First-principles data

## marshite (CuI)
PBE+U results
electron effective mass m*: 0.19 m_0
measured: electron mass = 0.33 m_e

## NaLi3C2O6 [C2/m], P = 8 GPa
GLLB-SC results
electron effective mass m*: 2.29 m_0

## In4Al3P3As4 [R3m], +1% biaxial strain in the (0001) plane
DFT (PBEsol) results
electron effective mass m*: 0.05 m_0

## InGa2P3 [R3]
PBE+D3(BJ) results
electron effective mass m*: 0.12 m_0